At the AM05 level, a neutral Mo vacancy (V_Mo) (site 2 of 2) in MoN [P63/mmc, #194] (nitrogen-rich, 32 atoms/cell) (remark: doubtful: it includes the strain energy of another functional's geometry) shows a formation energy E_f of -0.40 eV.